HISS gives a near-interface O vacancy with added NH, for a-Al2O3 on a-InGaZnO4 (z = 1.5 Å into amorphous InGaZnO4, with z = 0 at interface 1) (remark: one site in one model; shallow levels aren't counted; the passivant doesn't stay bonded at the defect; includes a wider rearrangement of the stack) a stable charge with the Fermi level at the VBM of amorphous InGaZnO4 of 4 e and a stable charge with the Fermi level at the CBM of amorphous InGaZnO4 of 0.00 e.
HISS gives near-interface oxygen vacancy in a-SiO2/a-InGaZnO4 (5.6 Å from interface 2 in a-SiO2, coordinated by 2 Si) (remark: one site in one model; shallow levels aren't counted) a stable charge with the Fermi level at the VBM of amorphous InGaZnO4 of 2 e and a stable charge with the Fermi level at the CBM of amorphous InGaZnO4 of 0.00 e.